Simulation summary

RuRh in Pmma by DFT-r2SCAN -> calculated density 12.41 g/cm³, nearest-neighbor distance averaged over all atoms 2.640 Å, lattice parameter a 4.296 Å, cell length b 2.702 Å, c-axis length 4.702 Å, Rh-site bond length averaged over the 12 nearest neighbours 2.684 Å
tetragonal Mg<sub>2</sub>SnSiN<sub>4</sub> in I-42m, at a pressure of 1.5 GPa by optB88-vdW -> computed lowest direct band-gap energy E<sub>dir</sub> 2.049 eV
trigonal ordered Al<sub>0.5</sub>Ga<sub>0.5</sub>N in P3m1, P3m1 site ordering, fraction of unlike pairs = 50% by r²SCAN0 -> computed E<sub>gap</sub> 5.28 eV
CrB-type YGe by vdW-DF3-opt1 -> density of states N(E) averaged over approximately E<sub>F</sub> ± 0.2 eV 0.499 states/eV per atom, mean Fermi velocity ⟨v<sub>F</sub>⟩ 4.673 10⁵ m/s
TlSe-type In<sub>0.5</sub>Ga<sub>0.5</sub>Se, uniaxially strained by +2.4% along [110], zero transverse strain by HISS -> computed lowest direct band-gap energy E<sub>dir</sub> 0.521 eV, strain energy E<sub>s</sub> 1.981 meV atom⁻¹, uniaxial stress (+ tensile, − compressive) 0.994 GPa
tetragonal MnCu<sub>4</sub>S<sub>5</sub> in I-4, +2% (001) biaxial strain, out-of-plane dimension fixed by DFT-HSE06 -> net magnetic moment μ 0.10 μB/atom
rhombohedral NaBrF<sub>2</sub> in R-3m by DFT (LDA) -> computed lowest direct band-gap energy E<sub>dir</sub> 1.183 eV
orthorhombic InGeBi in Pnma by DFT-PBEsol -> cell volume per atom 25.2 Å3/atom
orthorhombic ZnTe in Pnma, at a pressure of 1 GPa by SCAN -> computed E<sub>gap</sub> 1.29 eV; vs experimental value: ZnTe (F-43m) at ambient pressure: band gap 2.26 eV (bulk)
rhombohedral SnGeIn<sub>4</sub>Se<sub>8</sub> in R3m by MACE-MPA-0 (machine-learned potential) -> heat of formation -0.42 eV/atom
trigonal MoF<sub>6</sub> in P-31m by HSE06+BSE -> binding energy E<sub>b</sub> of the lowest-energy direct exciton 4.294 eV, lowest optically allowed excitonic transition energy 4.670 eV
HfFe2B2 in I4/mmm, +0.75% biaxial strain in the (001) plane by DFT-PBEsol -> lattice strain perpendicular to the (001) planes -0.591 %
Ge7Si in P-4m2, -1.6% biaxial strain in the (001) plane by DFT-PBEsol -> strain energy E<sub>s</sub> 4.831 meV atom⁻¹, average of the two in-plane principal stresses (tension taken as positive) -2.210 GPa
cubic La<sub>2</sub>AgGa in Fm-3m, using the La<sub>2</sub>AgSi cell parameters by DFT-HSE06 -> computed E<sub>gap</sub> 0.00 eV
rhombohedral La<sub>3</sub>CdO<sub>4</sub> in R-3m, in the Cm3CdO4 lattice by DFT-PBEsol (remark: doubtful) -> density of states N(E) averaged over approximately E<sub>F</sub> ± 0.4 eV 0.324 states/eV per atom
rhombohedral Pd<sub>2</sub>Cu<sub>3</sub>Ni<sub>2</sub> in R3m by SevenNet-0 (machine-learned potential) -> compression modulus 170 GPa
Hf3Zr3PdSb2 in P-62m by PET-OMat-S (machine-learned potential) -> cell volume per atom 21.7 Å3/atom
trigonal Au<sub>7</sub>Ni<sub>2</sub> in P-31m by DFT-PBEsol -> cell volume per atom 15.7 Å3/atom
Ba2LaRuO6 in R-3, [0001] axis strained uniaxially by +2% by DFT-r2SCAN -> net magnetic moment μ 0.30 μB/atom
LiCaH3 in Pm-3m by SCAN -> cell volume per atom 9.4 Å3/atom
rhombohedral Ga<sub>5</sub>N<sub>4</sub>Sb in R3m, +1% (0001) biaxial strain, out-of-plane dimension fixed by vdW-DF-cx -> density of states N(E) averaged over approximately E<sub>F</sub> ± 0.2 eV 0.134 states/eV per atom
trigonal W<sub>3</sub>S<sub>2</sub>Se<sub>4</sub> in P3m1 by DFT (LDA) (remark: doubtful) -> hole effective mass m<sub>h</sub>* harmonically averaged over directions 0.939 m0
monoclinic Co<sub>2</sub>Hf<sub>3</sub>Ge<sub>4</sub> in C2/m by PET-OMat-S (machine-learned potential) -> modulus of rigidity (Hill average) 56.89 GPa, Hill-averaged Young's modulus 150.5 GPa, Poisson's ratio (Voigt–Reuss–Hill average) 0.323, isotropic aggregate V<sub>P</sub> 4.506 km s⁻¹, v<sub>t</sub> (polycrystal) 2.304 km s⁻¹, Debye temperature from elastic wave velocities 303.4 K
tetragonal V<sub>8</sub>Re in I4/mmm by DFT-PBEsol -> density of states N(E) averaged over approximately E<sub>F</sub> ± 0.2 eV 1.339 states/eV per atom, modulus of rigidity (Hill average) 63.11 GPa, Hill-averaged Young's modulus 172.7 GPa, elastic stiffness constant C<sub>11</sub> 342.3 GPa, elastic stiffness constant C<sub>12</sub> 154.3 GPa, elastic stiffness constant C<sub>13</sub> 154.3 GPa